Calculated properties

Ge9Se2 in P-3m1, trigonal by r²SCAN+rVV10 => volumetric mass density 5.24 g/cc, decomposition energy ΔEd (compound minus competing phases) 53 meV atom⁻¹, cohesive energy per atom 3.85 eV/atom